DFT results

rhombohedral GaPd2Ba(11-20) (R-3m, #166) (8.8 Å thick layer) was studied in DFT-r2SCAN, where its mean nearest-neighbor separation equals 2.710 Å, its z_max − z_min of the slab's atomic positions equals 7.122 Å and its closest atom–atom distance equals 2.525 Å.

Within DFT-HSE06, orthorhombic Ni2Co(001) (Immm, #71) (14.7 Å thick layer) (remark: doubtful: the cells may be in different spin or electronic states, so their differences needn't come from the stated change) is found to have a density of states within about 0.2 eV of the Fermi energy of 0.342 states/eV per atom, a degree of spin polarisation around EF of -29.73 % and a maximum atom-resolved spin moment of 2.194 μ_B.

Within DFT-HSE06, a neutral Cu vacancy (site 1 of 3) in tetragonal SnCu4Ba2Sb3 (P-4m2, #115) (30-atom supercell, referenced to the pure elements) (remark: doubtful: it includes the strain energy of another functional's geometry) is found to have an E_f of 0.69 eV.

Within r2SCAN+rVV10, Ni substituting for Cu in MgPtCuIn (F-43m) (1 in 8) is found to have a substitutional energy of -0.02 eV.